Q: What does r²SCAN give for monoclinic Ba<sub>2</sub>(O<sub>2</sub>)(OH)<sub>2</sub> (space group P2<sub>1</sub>/c)?
A: The calculated density is 4.92 g cm⁻³, the energy above the lowest-energy combination of other phases is 25 meV per atom and the atomization energy per atom is 4.48 eV per atom.

Task: estimate the r2SCAN+rVV10 result for orthorhombic BiIn<sub>2</sub>O<sub>3</sub>F<sub>3</sub> (space group Pbcm).
Answer: calculated density 7.62 g cm⁻³, energy above the lowest-energy combination of other phases 30 meV per atom and atomization energy per atom 4.34 eV per atom

Task: estimate the r2SCAN+U result for orthorhombic Mn<sub>2</sub>O(AsO<sub>4</sub>) (space group Pnnm).
Answer: ΔH<sub>f</sub> -1.8 eV per atom

Task: estimate the r2SCAN+rVV10 result for CsY5Ni4Bi4Te2 (space group P-3m1).
Answer: volume per atom 26 A^3/atom

Q: What does r²SCAN give for an interstitial O atom (O<sub>i</sub>) in trigonal Ti<sub>5</sub>Os<sub>4</sub> (space group P-3m1)?
A: The binding energy (BE) of one additional O atom is 2.37 eV, the relaxation volume of one O interstitial is 8.4 Å^3 and the change in the cell's net magnetic moment due to a single oxygen interstitial is 0.00 μB.

Q: What does derived from HSE06, and from the study of doping limits (r2SCAN, against HSE06's band edges) give for tetragonal Na<sub>2</sub>Zn<sub>3</sub>Sn<sub>2</sub>S<sub>8</sub> (space group P-4)?
A: The energy span from the hole-doping limit to the electron-doping limit is 0.96 eV.

Q: What does r2SCAN+rVV10 give for rhombohedral In<sub>5</sub>Se<sub>7</sub> (space group R-3)?
A: The modulus of rigidity (G) is 19 GPa and the Young's modulus E is 50 GPa.

Q: What does r²SCAN give for CuIn15O24 (space group R-3)?
A: The ΔH<sub>f</sub> is -1.8 eV per atom.